DFT results

Within HSE06-D3(BJ)//r2SCAN+rVV10, the etch step (*O)3Si(OSi(CH3)3) + HF(g) + NH3(g) → (*O)2SiF(OSi(CH3)3) + *OH + NH3(g) (HF breaking the Si-O back bond, with NH3 as the proton's relay) on amorphous SiO2 carrying 2.1 O-bound trimethylsilyl groups and 2.1 OH on each square nanometer (initial coordination shell of the reacting Si: 4 O at 1.59, 1.61, 1.65 and 1.65 Å, scissile bond 1.61 Å, supercell area 1.45 nm²) (remark: one patch of a glass that a learned potential made; one site of one small amorphous model) is found to have a computed gap of the thin slab with its surface states (before the step) of 6.50 eV, a highest occupied level of the slab (before the step, relative to vacuum) of -7.68 eV, a lowest unoccupied level of the slab (before the step, relative to vacuum) of -1.18 eV, a computed gap of the thin slab with its surface states (after the step, with any gaseous product gone) of 6.62 eV, a highest occupied level of the slab (after the step, with any gaseous product gone, relative to vacuum) of -7.72 eV and a lowest unoccupied level of the slab (after the step, with any gaseous product gone, relative to vacuum) of -1.10 eV.